1. La₂Rh₃PtSi₄ in P-4m2: r²SCAN field gradient Vzz (Pt) -1.65 ×10²¹ V/m², field gradient's asymmetry (Pt) 0.00
2. Hf₂AuB₂ in Cmmm: r²SCAN field gradient Vzz (Hf) 5.67 ×10²¹ V/m², field gradient's asymmetry (Hf) 0.83, quadrupole coupling size (Hf) 462 MHz, field gradient Vzz (Au) -5.57 ×10²¹ V/m², field gradient's asymmetry (Au) 0.02
3. Au₂In₂Se₃S in C2: r²SCAN+rVV10 field gradient Vzz (Au) -40.3 ×10²¹ V/m², field gradient's asymmetry (Au) 0.26, quadrupole coupling size (Au) 533 MHz, highest NQR line (Au) 269 MHz
4. Fe₂Pt₉In in P4/mmm: r²SCAN field gradient Vzz (Fe) -0.07 ×10²¹ V/m²
5. FeIrPt₂ in Cmmm: r²SCAN field gradient Vzz (Pt) -3.70 ×10²¹ V/m², field gradient's asymmetry (Pt) 0.55
6. Ti₆IrAl in Amm2: r²SCAN field gradient Vzz (Ir) -8.73 ×10²¹ V/m², field gradient's asymmetry (Ir) 0.10, quadrupole coupling size (Ir) 172 MHz, highest NQR line (Ir) 86.2 MHz
7. Sr3AlGe2 in Pnma: r²SCAN field gradient Vzz (Al) 0.97 ×10²¹ V/m², field gradient's asymmetry (Al) 0.06, quadrupole coupling size (Al) 3.45 MHz, highest NQR line (Al) 1.04 MHz
8. K₂Ir₃O₉ in I23: r²SCAN field gradient Vzz (Ir) -20.7 ×10²¹ V/m², field gradient's asymmetry (Ir) 0.64